First-principles data

| compound | system | functional | remark | result |
|---|---|---|---|---|
| amorphous Ga-Zn-O with Ga:Zn = 1:1 | H atom (neighbours Zn at 1.67 Å (which has 4 O), Zn at 1.68 Å (3 O); nearest O at 2.90 and 2.95 Å) at an O vacancy holding one H (charge +1; as H on metal; the missing O was bonded to 1 Ga and 2 Zn; nearest metals Zn at 1.7 Å, Zn at 2.0 Å, Ga at 2.9 Å, Ga at 3.0 Å and Ga at 3.4 Å) | LAK on r2SCAN geometries | such values missed their lab check, which had only other elements; a learned potential made the glass | quadrupole coupling C_Q of ²H 0.066 MHz; field-gradient asymmetry η 0.38 |
| Si3H8(a) → SiH3SiH2(a) + SiH3(a) on Si-terminated TaSi2(10-12) with 7.9 adsorbed CH3O per nm² | cell cross-section 1.53 nm^2 | harmonic transition-state theory on rev-vdW-DF2 | this method missed its lab check on clean surfaces' barriers; the surface itself rearranges; the layer rearranges into a lower form than its reference; an adsorbed state may be short-lived; it may split as it lands; the layer has a lower arrangement that the search missed; counts from the reactant's rearranged layer; the top may be too high, as its layer is in a higher form than the reactant's; the search may have missed a lower arrangement of the layer; may include a further rebuilding of the surface; getting through the layer probably has a higher barrier; only an estimate, as no saddle converged | log10 of the forward rate constant in s⁻¹ (200 °C) -5.6; log10 of the forward rate constant in s⁻¹ (300 °C) -2.9; log10 of the forward rate constant in s⁻¹ (400 °C) -1.0 |
| aqueous-phase rupture of the Ge–N linkage in GeF3-NHGe(OH)3, a molecular model of surface-oxidised germanium nitride, by water alone | 3 additional explicit water molecules, pure water, associative mechanism | ωB97M-V/SMD//B3LYP-D4 | this method missed its lab check; no saddle was found, so a constrained structure stands in for it | electronic energy of the first transition state relative to the separated reactants (Ge-O forms) -38.8 kJ/mol |
| hydrogen interstitial (H_i) in the vicinity of the Si(001)–SiO2 interface (structural model 2) | 1.3 Å deep in the Si from interface 1, bonds to 2 Si at charge +1 vs. 1 Si at charge -1 | HSE | one site in one model | net spin moment (charge state 0) 1 μB; length of the H atom's shortest bond, to Si (charge state 0) 1.487 Å; intrinsic atomic orbital (IAO) charge of the H atom (charge state 0) -0.11 e; largest Hirshfeld spin of one atom, on Si (charge state 0) 0.47 μB |
| Co(CH3N(CH2)CH2CH2N(CH3)CH3) adsorbed on Al/Co-terminated CoAl(110) precovered with 2.2 I per nm² | cell cross-section 0.91 nm^2 | RPBE//rev-vdW-DF2 | the same calculation in rev-vdW-DF2 missed its lab check on clean surfaces | formation energy (against Co(s), CH4(g), NH3(g) and H2(g)) 8.13 eV; change in adsorption energy from the clean surface (positive if weaker) 0.19 eV |
| near-interfacial O vacancy in the Al2O3/GaAs(001) heterostructure (Ga-terminated substrate) | 0.1 Å into the amorphous Al2O3 from interface 2, the lower cation-terminated (001) face of GaAs against Al2O3, at a site bonded to 1 Al + 2 Ga | r²SCAN | one site in one model; shallow levels aren't counted; a lower structure may be missing | stable charge with the Fermi level at the VBM of GaAs 2 e; stable charge with the Fermi level at the CBM of GaAs 0.00 e |
| amorphous In-Zn oxide (In:Zn = 1:5) | O atom (bonded to 1 In and 3 Zn; 3.86 Å from the defect) at an O vacancy holding one H (charge -1; as H on metal; the missing O was bonded to 1 In and 3 Zn; nearest metals Zn at 1.7 Å, Zn at 1.9 Å, In at 2.1 Å, Zn at 2.6 Å and Zn at 2.9 Å) | HSE06 on r2SCAN geometries | such values missed their lab check; a learned potential made the glass; it may ionize in a larger cell; metals trap two of the electrons, and in HSE06 such forms are almost never as stable as charge +1 | quadrupole coupling C_Q of ¹⁷O -2.91 MHz |
| Al(CH3)3I* → Al(CH3)2I* + CH3* on the Al/Cu-terminated θ-CuAl2(101) surface | - | harmonic transition-state theory on RPBE//rev-vdW-DF2 | - | log10 of the forward rate constant in s⁻¹ (200 °C) 5.3; log10 of the forward rate constant in s⁻¹ (300 °C) 6.6; log10 of the forward rate constant in s⁻¹ (400 °C) 7.5 |
| low-cristobalite SiO2(101) (single-silanol coverage: 4.9 nm⁻²) | band of the Si-O stretch of OH bonded to Si (mixed with the motion of the slab's own bonds; 2 modes per cell) at the reacting site before the step O-HfI3* + H2S → O-HfI2(SH)* + HI (earlier: HfI4 binds at O-H and loses I as HI), supercell cross-section 1.6 nm² | rev-vdW-DF2 | not checked against measurements | infrared intensity (per cell, field normal to the surface) 12 km/mol |
| the reaction SiCl4* → SiCl3* + Cl* on Si-terminated PtSi(011) (axes b < a < c) precovered with 10.1 Pt per nm² | 1.58 nm² cell | RPBE//rev-vdW-DF2 | - | energy of the transition state relative to the gas-phase reactant 0.72 eV |
| a single Pd adatom on Au(100) | - | transition-state theory on RPBE with r2SCAN+rVV10's prefactor | the same calculation in r2SCAN+rVV10 missed its lab check on barriers; the prefactor is assumed, and may be tenfold off | rate per path of exchange with a surface atom (25 °C) 8.2e+07 s⁻¹; rate per path of exchange with a surface atom (100 °C) 6.8e+08 s⁻¹; rate per path of exchange with a surface atom (250 °C) 7.6e+09 s⁻¹; rate per path of exchange with a surface atom (400 °C) 2.9e+10 s⁻¹ |
| diffusion of the interstitial C along the coincidence interface of Al3Sc(111) with N-terminated WC-type TaN(0001) | lattices matched 1:4 by surface cells, in-plane rotation 0°, TaN lattice strained to fit by -1.6% and -1.6% | RPBE | the same calculation in r2SCAN missed its lab check; an idealized interface | migration barrier (along [10-1]) 1.16 eV; migration barrier (along [-12-1]) 1.16 eV; migration barrier in the easiest direction minus the bulk's -0.59 eV; migration barrier in the easiest direction minus the bulk's, plus the segregation energy -0.68 eV |
| bare alpha-Al2O3 (0001) | Si atom (in Cl3Si; bonded to 3 Cl) of the adsorbed product of the step SiCl3* → SiCl2* + Cl* (earlier: Si2Cl6 dissociates at its bond to SiCl3; SiCl3 = trichlorosilyl), surface coverage 0.73 nm⁻² | r2SCAN ΔSCF on r2SCAN+rVV10 geometries | not checked against measurements; the product may have lower forms | core-level Si 2p3/2 binding-energy shift (relative to Si bonded to 3 Cl and Si in gaseous Si2Cl6) -2.04 eV; initial-state part of the Si 2p3/2 shift (relative to Si bonded to 3 Cl and Si in gaseous Si2Cl6) -1.51 eV; final-state (screening) part of the Si 2p3/2 shift (relative to Si bonded to 3 Cl and Si in gaseous Si2Cl6) -0.53 eV |
| clean Cu(111) surface | surface Cu atom (bonded to 9 Cu, and to Cl and Ta of the adsorbate; 0.1 Å above the adsorbate-free surface's top heavy atom; one of 3 alike) beside the adsorbed product of the step TaCl5 → TaCl4* + Cl*, surface coverage 1.14 nm⁻² | r2SCAN ΔSCF on r2SCAN+rVV10 geometries | its lab check passed, but had no case like this; the product may have lower forms | core-level Cu 2p3/2 binding energy (from the Fermi level, calibrated to one measured line) 932.64 eV; core-level Cu 2p3/2 binding-energy shift (relative to the substrate's own line) -0.16 eV; initial-state part of the Cu 2p3/2 shift (relative to the substrate's own line) -0.19 eV; final-state (screening) part of the Cu 2p3/2 shift (relative to the substrate's own line) 0.03 eV |
| Pca2_1 ZrO2 (010) slab in vacuum (6 cation layers) | polar axis c, unpassivated 2×1 cell, 1 Ti replacing Zr in a 54 Å² cell, dopants in the surface layer of cations | r2SCAN+rVV10 | this method missed its lab check | segregation energy from the film's middle (negative if favorable) -0.496 eV per Ti |
| amorphous In-Zn-O with In:Zn = 5:1 | Zn atom (bonded to 3 O; to 4 O without the defect; 1.71 Å from the defect) at an O vacancy (charge 0; the missing O was bonded to 2 In and 1 Zn; nearest metals Zn at 1.7 Å, In at 2.1 Å, In at 2.5 Å, Zn at 2.7 Å and In at 3.0 Å) | HSE06 on r2SCAN geometries | such values missed their lab check; a learned potential made the glass; it may ionize in a larger cell; the sign means little, as η is near 1 | quadrupole coupling C_Q of ⁶⁷Zn -9.5 MHz |
| clean Ta(110) surface | C atom (bonded to H and 2 C, and to 3 Ta of the surface; one of 2 alike) of intact adsorbed HfCp(NMe2)3, surface coverage 0.81 nm⁻² | r2SCAN ΔSCF on r2SCAN+rVV10 geometries | not checked against measurements; partly dissociated, with a bond stretched by over 18% | core-level C 1s binding-energy shift (relative to C bonded to H, 2 C and Hf in gaseous HfCp(NMe2)3, after adding the adsorbate-free surface's work function) -0.35 eV; initial-state part of the C 1s shift (relative to C bonded to H, 2 C and Hf in gaseous HfCp(NMe2)3, after adding the adsorbate-free surface's work function) 2.31 eV; final-state (screening) part of the C 1s shift (relative to C bonded to H, 2 C and Hf in gaseous HfCp(NMe2)3, after adding the adsorbate-free surface's work function) -2.66 eV |
| zinc-blende BP | K_i defect | DD-RSH-CAM | a lower state may be missing; a charge may not be stable; the carriers may be the host's own; a further charge may be stable; this method missed its lab check | lowest stable charge 0.00 e |
| substitutional fluorine impurity (F_O) in amorphous In-Ga-Zn-O of composition In:Ga:Zn = 5:1:6 | O site, original bond lengths 1.84 Å (Ga), 2.06 Å (In), 2.16 Å (In) | DD-PBE0 | a learned potential made the glass; not checked against measurements; one site in one model; includes a lasting rearrangement of the glass | Fermi level, counted upwards from the conduction band minimum, at which the ion takes two electrons and parts into a neutral O vacancy and a distant ion (charge +1) -0.01 eV |
| F-43m phase of GaSb with Mg-for-Ga substitution at 6.25% of the Ga positions (doping level 1.1×10²¹ cm⁻³) | neutral dopants in a periodic supercell, lattice constants fixed at the undoped r2SCAN+rVV10 values, without SOC | LAK on r2SCAN geometries | the same calculation in HSE06 missed its lab check | computed change in the band gap on doping (between the host-like band edges) 0.054 eV |
| CH3CH2OH/Ir(111) with 1.9 EtCp nm⁻² preadsorbed | cell cross-section 1.61 nm^2 | optB88-vdW//rev-vdW-DF2 | the same calculation in rev-vdW-DF2 missed its lab check on clean surfaces; the clean surface's cell may differ in width; it binds differently on the clean surface | change in adsorption energy from the clean surface (positive if weaker) 0.02 eV |
| cuprite (Cu2O) | Zn_Cu-V_O associate, charge -1, atom: O with 3 Cu at 1.84 to 1.86 Å and 1 Zn at 2.01 Å, 2.0 Å from the defect | r2SCAN ΔSCF | such values missed their lab check | initial-state part of the O 1s shift (relative to the perfect crystal) -0.68 eV |
| 4H-CSi | As_Si-Sc_Si associate, energetically preferred configuration in each charge state | HSE | not checked against measurements | relaxation volume (charge 0) 11.6 Å³; slope of the formation energy with tensile biaxial strain in the (001) plane (charge 0) -355 meV/%; slope of the formation energy with tensile strain under uniaxial stress along [100] (charge 0) -140 meV/% |
| hydroxylated (0001) slab of hexagonal La2O3 (OH coverage: 10.0 nm⁻²) | surface O atom (bonded to 3 La, and to Al of the adsorbate; 0.3 Å below the adsorbate-free surface's top heavy atom) beside the adsorbed product of the step O-H* + AlMe3 → O-AlMe2* + CH4, surface coverage 0.83 nm⁻² | PBEsol ΔSCF on r2SCAN+rVV10 geometries | its lab check passed, but had no case like this; one of several forms of this termination; the surface is metastable, as it has a lower form; the substrate's O line converged slowly; the product may have lower forms; a little less sure, as it converged slowly | core-level O 1s binding-energy shift (relative to the substrate's own line) 0.41 eV |